Calculated properties

| Crystal | Space group | System | Functional | Substitutional energy [eV] |
|---|---|---|---|---|
| MoN2 | P63/mmc | V substituting for Mo, 1 in 8 | MACE-MPA-0 (machine-learned potential) | -0.87 |